First-principles data

Compound; Space group; Case; Functional; Remark; Result
Ca2MgSO6; Fm-3m; -; SevenNet-0 (machine-learned potential); -; lowest zone-center optical phonon frequency (negative if imaginary) -176.2 1/cm
Ti9Mn3CN2; P-3m1, trigonal; -; MACE-MPA-0 (machine-learned potential); -; lowest zone-center optical phonon frequency (negative if imaginary) 54.85 1/cm
Ti3Rh6In2Sn; Immm, orthorhombic; -; MACE-MPA-0 (machine-learned potential); -; lowest zone-center optical phonon frequency (negative if imaginary) 70.46 1/cm
CsKPdSi2; P-6m2, hexagonal; -; r²SCAN; -; lowest zone-center optical phonon frequency (negative if imaginary) 26.49 1/cm
Cd3SnSSe3; Cm; -; MACE-MPA-0 (machine-learned potential); -; lowest zone-center optical phonon frequency (negative if imaginary) 50.08 1/cm
C6H10ClNPbS2; P-1, triclinic; -; rVV10; doubtful: it relaxed to a cell whose proportions differ from the given one's by over 8%; lowest zone-center optical phonon frequency (negative if imaginary) 30.29 1/cm
Mg5S3Se2; Cm, monoclinic; -; SevenNet-0 (machine-learned potential); -; lowest zone-center optical phonon frequency (negative if imaginary) 72.24 1/cm
YbGa2P2; P-3m1, trigonal; -; GGA-PBEsol; -; lowest zone-center optical phonon frequency (negative if imaginary) 93.86 1/cm
Sc4AsTe4; I4/m, tetragonal; -; MACE-MPA-0 (machine-learned potential); -; lowest zone-center optical phonon frequency (negative if imaginary) 60.33 1/cm
KLiWO4; I-4, tetragonal; -; GGA-PBEsol; -; "lowest zone-center optical phonon frequency (negative if imaginary) 75.14 1/cm; mean electronic dielectric constant ε∞ 2.390; n∞ (orientational average) 1.546; Δn (ne − no) 0.013"
Ta7Ru; I4/mmm, tetragonal; -; HSE; -; lowest zone-center optical phonon frequency (negative if imaginary) 106.7 1/cm
MgInCl5; Immm, orthorhombic; -; SevenNet-l3i5 (machine-learned potential); -; lowest zone-center optical phonon frequency (negative if imaginary) -106.4 1/cm
C4H6N6S3; C2/c, monoclinic; -; SevenNet-0+D3(BJ) (machine-learned potential); -; lowest zone-center optical phonon frequency (negative if imaginary) 25.45 1/cm
Zr2TiMoSi4; Pm; -; MACE-MPA-0 (machine-learned potential); -; lowest zone-center optical phonon frequency (negative if imaginary) 117.5 1/cm
Re3Pt12Cu; P4/mmm, tetragonal; -; GGA-PBEsol; -; lowest zone-center optical phonon frequency (negative if imaginary) 47.46 1/cm
C10H10Br2N2; P-1, triclinic; at 4 GPa; rVV10; -; lowest zone-center optical phonon frequency (negative if imaginary) -28.12 1/cm